DFT results

V_O near the a-ZrO$_2$/a-Al$_2$O$_3$ interface (1.9 Å into the amorphous Al2O3 from interface 1, at a site bonded to 3 Al) was studied in TASK (remark: one site in one model; includes a wider rearrangement of the stack; not converged with the cell's size; a lower structure may be missing; the same calculation in HSE06 missed its lab check), where its +2/0 trap level above the valence band edge of amorphous ZrO$_2$ equals 4.03 eV.